{"compound": "Zr₂Co₃Al", "space_group": "#194", "method": "r2SCAN meta-GGA", "remark": "metallic, and in good metals electrons carry most of the heat", "B/G ratio": 2.57, "compressional wave velocity [km s⁻¹]": 5.25, "v_t [km s⁻¹]": 2.66, "average sound velocity [km s⁻¹]": 2.98, "Debye temperature T_D [K]": 364, "minimum lattice thermal conductivity [W/m-K]": 0.99}
{"compound": "Ba₃ScTa₂O₉", "space_group": "#164", "method": "r2SCAN meta-GGA", "remark": "metallic, and in good metals electrons carry most of the heat", "B/G ratio": 1.71, "compressional wave velocity [km s⁻¹]": 6.28, "v_t [km s⁻¹]": 3.60, "average sound velocity [km s⁻¹]": 3.99, "Debye temperature T_D [K]": 495, "minimum lattice thermal conductivity [W/m-K]": 1.3}
{"compound": "Y₂Pd₃CuSi₄", "space_group": "#115", "method": "r2SCAN meta-GGA", "remark": "metallic, and in good metals electrons carry most of the heat", "B/G ratio": 2.75, "compressional wave velocity [km s⁻¹]": 5.55, "v_t [km s⁻¹]": 2.75, "average sound velocity [km s⁻¹]": 3.08, "Debye temperature T_D [K]": 358, "minimum lattice thermal conductivity [W/m-K]": 0.94}
{"compound": "AlP₃O₉", "space_group": "#9", "method": "r2SCAN meta-GGA", "B/G ratio": 1.17, "compressional wave velocity [km s⁻¹]": 7.51, "v_t [km s⁻¹]": 4.75, "average sound velocity [km s⁻¹]": 5.22, "Debye temperature T_D [K]": 685, "minimum lattice thermal conductivity [W/m-K]": 1.8}